Calculated properties

[DFT (r2SCAN)] LuSF [R-3m] (remark: without LO-TO splitting): highest zone-center phonon = 472 cm-1
[r2SCAN+rVV10] AgLaTeSe [P21/c] (remark: without LO-TO splitting): highest zone-center phonon = 175 cm-1